Q: What does MACE-MPA-0 (machine-learned potential) give for ordered In0.25Al0.75Sb0.5As0.5 [R3m, no. 160] (-0.75% biaxial strain in the (0001) plane)?
A: The atomic volume is 28 A^3/atom.

Q: What does PET-OMat-S (machine-learned potential) give for Y2La4Si3Se3 [C2/m, no. 12]?
A: The atomic volume is 28 A^3/atom.